First-principles data

Calculations on LaAuSe2 (Pbcm) with r2SCAN+rVV10 yield an average volume per atom of 25 A^3/atom. Calculations on Br7 Cs4 Ga1 (C2, No. 5) with r2SCAN+rVV10 yield an average volume per atom of 41 A^3/atom. Calculations on B1 Fe1 Y2 (R3m, No. 160) with r2SCAN+rVV10 yield an average volume per atom of 20 A^3/atom. Calculations on La2 Pd3 Sb4 Ti1 (P-4m2, No. 115) with r2SCAN yield an average volume per atom of 23 A^3/atom.